RbTlSb2S4 [C2] by r2SCAN meta-GGA => density 4.437 g/cm^3, average nearest-neighbor distance 2.648 Å, lattice parameter a 9.276 Å, cell length b 9.049 Å, lattice parameter c 6.917 Å, conventional-cell β 121.5 degrees
La-In compound La<sub>7</sub>In [Fm-3m, No. 225], +3% axial strain in the [110] direction by DFT (PBEsol) => density 7.035 g/cm^3, average nearest-neighbor distance 3.545 Å, minimum first-shell coordination distance d<sub>min</sub> of La 3.545 Å, longest La bond length in the first coordination shell 3.656 Å, avg. transverse strain ε<sub>T</sub> -0.761 %
CaMg3Se4 [Cm] by r2SCAN meta-GGA => density 3.137 g/cm^3, average nearest-neighbor distance 2.599 Å, lattice parameter a 15.77 Å, cell length b 4.326 Å, lattice parameter c 7.568 Å, conventional-cell β 118.4 degrees
Pb<sub>4</sub>SeS<sub>3</sub> [Pm-3m, No. 221] by DFT (PBEsol) => density 7.869 g/cm^3, average nearest-neighbor distance 2.981 Å, lattice parameter a 5.961 Å, mean bond length at the Se site for 6-fold coordination 2.981 Å, mean bond length at the S site for 6-fold coordination 2.981 Å
Sn<sub>2</sub>STe<sub>3</sub> [P-3m1, No. 164] by r2SCAN+rVV10 => density 6.102 g/cm^3, average nearest-neighbor distance 2.901 Å, lattice parameter a 4.008 Å, lattice parameter c 25.52 Å, mean distance between the tin site and the 6 closest atoms 3.029 Å
KLi2Sb [Pmmn] by DFT (PBEsol) => density 2.703 g/cm^3, average nearest-neighbor distance 2.960 Å, lattice parameter a 4.743 Å, cell length b 7.012 Å, lattice parameter c 6.455 Å, mean distance between the antimony site and the 6 closest atoms 2.790 Å
WO2 [R3m] by r2SCAN+D3(BJ) => density 10.49 g/cm^3, average nearest-neighbor distance 2.033 Å, lattice parameter a 2.811 Å, lattice parameter c 14.97 Å, mean distance between the tungsten site and the 6 closest atoms 2.033 Å; vs lab value: WO2 (monoclinic, P21/c): density 10.8 g/cm³ (298 K)
Ba-Rh-Ga compound BaRh<sub>2</sub>Ga [R-3m, No. 166] by r2SCAN meta-GGA => density 7.204 g/cm^3, average nearest-neighbor distance 2.675 Å, lattice parameter a 4.439 Å, lattice parameter c 16.73 Å, mean distance between the gallium site and the 6 closest atoms 2.570 Å
IrPb [Cmcm] by r2SCAN meta-GGA => density 15.78 g/cm^3, average nearest-neighbor distance 2.778 Å, lattice parameter a 4.144 Å, cell length b 7.167 Å, lattice parameter c 5.660 Å, mean distance between the lead site and the 6 closest atoms 2.778 Å
In<sub>2</sub>SbAlP<sub>3</sub>As [Pm, No. 6] by DFT (PBEsol) => density 4.563 g/cm^3, average nearest-neighbor distance 2.468 Å, lattice parameter a 6.792 Å, cell length b 4.173 Å, lattice parameter c 7.641 Å, conventional-cell β 113.4 degrees
barium tin fluoride (BaSn<sub>2</sub>F<sub>6</sub>) [Immm, No. 71] by r2SCAN meta-GGA => density 5.120 g/cm^3, average nearest-neighbor distance 2.464 Å, lattice parameter a 4.268 Å, cell length b 5.896 Å, lattice parameter c 12.60 Å, mean distance between the tin site and the 8 closest atoms 2.543 Å
Cs4Mg2Cd2AsP3 [Fmm2] by HSE06 hybrid DFT => density 4.418 g/cm^3, average nearest-neighbor distance 2.988 Å, lattice parameter a 9.098 Å, cell length b 9.100 Å, lattice parameter c 17.67 Å, mean bond length at the P site for 4-fold coordination 2.692 Å
zirconium niobium nitride (ZrNbN<sub>2</sub>) [Pmma, No. 51] by r2SCAN meta-GGA => density 7.773 g/cm^3, average nearest-neighbor distance 2.249 Å, lattice parameter a 5.530 Å, cell length b 3.075 Å, lattice parameter c 5.330 Å, mean distance between the zirconium site and the 6 closest atoms 2.251 Å
potassium indium iodide (K<sub>3</sub>In<sub>2</sub>I<sub>5</sub>) [C2/m, No. 12] by HSE06 hybrid DFT => density 3.624 g/cm^3, average nearest-neighbor distance 3.547 Å, lattice parameter a 16.67 Å, cell length b 5.027 Å, lattice parameter c 12.32 Å, conventional-cell β 119.4 degrees
zinc silicide (Zn<sub>3</sub>Si) [P6<sub>3</sub>/mmc, No. 194] by r2SCAN meta-GGA => density 6.219 g/cm^3, average nearest-neighbor distance 2.657 Å, lattice parameter a 5.322 Å, lattice parameter c 4.882 Å, mean distance between the zinc site and the 12 closest atoms 2.773 Å
potassium iridium sulfide (KIrS<sub>2</sub>) [R-3m, No. 166] by r2SCAN meta-GGA => density 5.126 g/cm^3, average nearest-neighbor distance 2.544 Å, lattice parameter a 3.676 Å, lattice parameter c 24.53 Å, mean distance between the potassium site and the 2 closest atoms 2.952 Å
RbKCsRhH<sub>6</sub> [P3m1, No. 156] by r2SCAN meta-GGA => density 2.655 g/cm^3, average nearest-neighbor distance 2.016 Å, lattice parameter a 5.998 Å, lattice parameter c 7.356 Å, mean distance between the cesium site and the 6 closest atoms 3.008 Å
cadmium mercury zinc selenide (CdHg<sub>3</sub>ZnSe<sub>5</sub>) [R3m, No. 160] by r2SCAN meta-GGA => density 6.965 g/cm^3, average nearest-neighbor distance 2.603 Å, lattice parameter a 4.286 Å, lattice parameter c 52.80 Å, mean distance between the selenium site and the 4 closest atoms 2.632 Å
Mg<sub>2</sub>PbSiPAs<sub>3</sub> [P1, No. 1] by HSE06 hybrid DFT => density 4.401 g/cm^3, average nearest-neighbor distance 2.414 Å, lattice parameter a 5.950 Å, cell length b 5.988 Å, lattice parameter c 7.076 Å, mean distance between the silicon site and the 4 closest atoms 2.332 Å
Ag-Y compound Ag<sub>5</sub>Y [P4/mmm, No. 123] by r2SCAN meta-GGA => density 8.930 g/cm^3, average nearest-neighbor distance 2.907 Å, lattice parameter a 3.507 Å, lattice parameter c 9.498 Å, first-shell ⟨d⟩ at the Ag site 3.011 Å
W2SiGe3 [Amm2] by r2SCAN meta-GGA => density 11.60 g/cm^3, average nearest-neighbor distance 2.642 Å, lattice parameter a 4.660 Å, cell length b 4.663 Å, lattice parameter c 8.087 Å, mean distance between the tungsten site and the 10 closest atoms 2.687 Å
Ba<sub>2</sub>CdTe<sub>2</sub>F<sub>2</sub> [P-4m2, No. 115] by HSE06 hybrid DFT => density 5.635 g/cm^3, average nearest-neighbor distance 2.751 Å, lattice parameter a 4.488 Å, lattice parameter c 9.953 Å, mean distance between the cadmium site and the 4 closest atoms 2.858 Å
Tl-Bi compound TlBi [P4/mmm, No. 123] by DFT (PBEsol) => density 11.46 g/cm^3, average nearest-neighbor distance 3.406 Å, lattice parameter a 3.406 Å, lattice parameter c 5.165 Å, mean distance between the thallium site and the 12 closest atoms 3.490 Å
WMoRhAl9 [P312] by r2SCAN meta-GGA => density 5.810 g/cm^3, average nearest-neighbor distance 2.695 Å, lattice parameter a 4.847 Å, lattice parameter c 8.786 Å, mean distance between the rhodium site and the 12 closest atoms 2.731 Å
Pb2HgZn3Te6 [P3m1] by r2SCAN meta-GGA => density 6.256 g/cm^3, average nearest-neighbor distance 2.786 Å, lattice parameter a 4.447 Å, lattice parameter c 24.44 Å, mean distance between the lead site and the 4 closest atoms 3.136 Å
W-Mo-Ru compound WMoRu<sub>2</sub> [Cmmm, No. 65] by r2SCAN meta-GGA => density 13.65 g/cm^3, average nearest-neighbor distance 2.733 Å, lattice parameter a 5.549 Å, cell length b 7.606 Å, lattice parameter c 2.778 Å, mean distance between the ruthenium site and the 12 closest atoms 2.747 Å
Sc-Au-Cu compound Sc<sub>4</sub>AuCu<sub>3</sub> [P4/mmm, No. 123] by r2SCAN meta-GGA => density 6.691 g/cm^3, average nearest-neighbor distance 2.825 Å, lattice parameter a 4.626 Å, lattice parameter c 6.580 Å, mean distance between the copper site and the 8 closest atoms 2.829 Å
scandium hafnium nitride (Sc<sub>2</sub>HfN<sub>3</sub>) [P-3m1, No. 164] by r2SCAN meta-GGA => density 7.515 g/cm^3, average nearest-neighbor distance 2.236 Å, lattice parameter a 3.185 Å, lattice parameter c 7.808 Å, mean distance between the scandium site and the 6 closest atoms 2.262 Å
zinc phosphide (ZnP<sub>2</sub>) [Pna2<sub>1</sub>, No. 33] by r2SCAN meta-GGA => density 3.585 g/cm^3, average nearest-neighbor distance 2.234 Å, lattice parameter a 9.229 Å, cell length b 5.108 Å, lattice parameter c 5.004 Å, mean distance between the zinc site and the 4 closest atoms 2.375 Å; vs lab value: ZnP2 (phase not stated): density 3.51 g/cm³
Cu2InScO4 [P2/m] by r2SCAN meta-GGA => density 5.463 g/cm^3, average nearest-neighbor distance 1.912 Å, lattice parameter a 5.675 Å, cell length b 3.268 Å, lattice parameter c 6.043 Å, conventional-cell β 107.9 degrees
HfSi [Cmcm] by r2SCAN meta-GGA => density 10.19 g/cm^3, average nearest-neighbor distance 2.556 Å, lattice parameter a 3.693 Å, cell length b 9.791 Å, lattice parameter c 3.724 Å, shortest distance between hafnium and a neighbouring atom 2.695 Å; vs lab value: HfSi (Pnma): density 10.28 g/cm³ (X-ray)
tantalum oxide (Ta<sub>2</sub>O<sub>5</sub>) [Cmmm, No. 65], P2/m symmetry prior to optimization by HSE06 hybrid DFT => density 7.634 g/cm^3, average nearest-neighbor distance 1.931 Å, lattice parameter a 3.836 Å, cell length b 13.02 Å, lattice parameter c 3.849 Å, shortest distance between tantalum and a neighbouring atom 1.897 Å; vs lab value: Ta2O5 (α, tetragonal): density 8.53 g/cm³ (X-ray)